First-principles data

crystal & system & functional & remark & isotropic ²⁷Al hyperfine coupling a [MHz] & axial ²⁷Al hyperfine coupling b (A∥ = a + 2b) [MHz] \\
\hline
aluminium nitride (AlN) & Os dopant on an Al site (Os_{Al}), charge +3, spin 1, about C3v symmetry, nucleus: Al with 4 N at 1.85 to 2.00 Å, 3.21 Å from the atom with the most spin, mean of 6 alike & r2SCAN on HSE06 geometries & the isotropic part lacks core polarization & 6.78 & 1.39 \\